unimolecular decomposition of AlClI(g) to AlI(g) and Cl(g) by r2SCAN-D4//ωB97X-D3(BJ) (remark: not checked against measurements) → D_0 3.40 eV
unimolecular decomposition of CoCl₂(OH)(g) to CoCl(OH)(g) and Cl(g) by r2SCAN-D4//ωB97X-D3(BJ) (remark: not checked against measurements) → D_0 2.67 eV
the gas-phase dissociation SiH3(NsBu2) → SiH2(NsBu2) + H by ωB97M-V//ωB97X-D3(BJ) (remark: not checked against measurements) → D_0 3.80 eV
separation of gas-phase B(PH₃) into neutral B and PH₃ fragments by PBE0-D3(BJ)//ωB97X-D3(BJ) (remark: not checked against measurements; a ground state's spin is unsure) → D_0 0.70 eV
unimolecular decomposition of CHClI(g) to CClI(g) and H(g) by r2SCAN-D4//ωB97X-D3(BJ) (remark: not checked against measurements) → D_0 3.84 eV
gas-phase dissociation MoF5(NHMe) → MoF4(NHMe) + F by ωB97M-V//ωB97X-D3(BJ) (remark: not checked against measurements) → D_0 3.11 eV
the gas-phase dissociation HfF(NMe2)2 → HfF(NMe2) + NMe2 by B2GP-PLYP-D3(BJ)//ωB97X-D3(BJ) (remark: not checked against measurements) → D_0 3.87 eV
unimolecular decomposition of ScCl₂(NCO)(g) to ScCl(NCO)(g) and Cl(g) by B2GP-PLYP-D3(BJ)//ωB97X-D3(BJ) (remark: not checked against measurements) → D_0 5.40 eV
the gas-phase dissociation TaFCl4 → TaFCl3 + Cl by ωB97M-V//ωB97X-D3(BJ) (remark: not checked against measurements) → D_0 3.75 eV
the gas-phase dissociation AlMe(iPr) → Al(iPr) + CH3 by r2SCAN-D4//ωB97X-D3(BJ) (remark: not checked against measurements) → D_0 2.03 eV
gas-phase dissociation Si(CH2tBu)F3 → Si(CH2tBu)F2 + F by r2SCAN-D4//ωB97X-D3(BJ) (remark: not checked against measurements) → D_0 6.86 eV
the gas-phase dissociation Ru(OH) → Ru + OH by B2GP-PLYP-D3(BJ)//ωB97X-D3(BJ) (remark: not checked against measurements; an atom's spin-orbit lowering may be too small) → D_0 3.26 eV